Computed values

Task: estimate the r2SCAN shifted to the HSE06 gap result for monoclinic Pd₅Ba₆O₁₅ in C2, No. 5.
Answer: onset of direct absorption at 1 per μm 2.83 eV, theoretical onset above band gap 0.09 eV, onset of direct absorption at 10 per μm 3.44 eV, direct absorption at 589 nm 0.00 per μm and efficiency of an ideal solar cell 0.5 μm thick by direct absorption 6.4 %

Task: estimate the DFT-r2SCAN result for orthorhombic PtHo₃ in Pnma, No. 62 (remark: 4f levels left out).
Answer: theoretical band gap with spin-orbit coupling 0.00 eV

Q: What does r2SCAN+rVV10 give for C10H12O3 in P-1?
A: The hole mass (at 8° from a) is 3.5 m_e, the hole mass (at 22° from the normal to the ac plane) is 12 m_e and the hole mass (at 5° from the normal to the ab plane) is 18 m_e.

Q: What does DFT-HSE06 give for MnAsO4·H2O in C2/c?
A: The theoretical band gap is 3.81 eV.

Task: estimate the r2SCAN+rVV10 result for orthorhombic BiCa₄S₂ in Cmcm, No. 63.
Answer: formation energy -1.74 eV per atom

Q: What does DFT-r2SCAN give for tetragonal Cd₁₁Eu in I4₁/amd, No. 141?
A: The electrons per atom (filled shells, Eu 5d) is 2.3, the band centre from the Fermi level (filled shells, Eu 5d) is -2.16 eV, the electrons per atom (filled shells, Eu 4f) is 6.9, the band centre from the Fermi level (filled shells, Eu 4f) is -0.49 eV, the electrons per atom (filled shells, Cd 4d) is 10 and the band centre from the Fermi level (filled shells, Cd 4d) is -9.49 eV.

Q: What does r2SCAN+U give for monoclinic CoCuTeO₆ in Pc, No. 7?
A: The bulk over shear modulus is 1.84, the longitudinal sound speed is 7.34 km/s, the transverse sound speed is 4.12 km/s, the mean sound speed is 4.59 km/s, the Debye temperature is 634 K and the minimum lattice thermal conductivity is 1.9 W/(m K).

Q: What does DFT-r2SCAN give for tetragonal Mo₂CeSi₂C in P4/mmm, No. 123?
A: The colour CIELAB (L*) is 77, the colour CIELAB (a*) is 1, the colour CIELAB (b*) is 2 and the colour CIELAB (C*) is 2.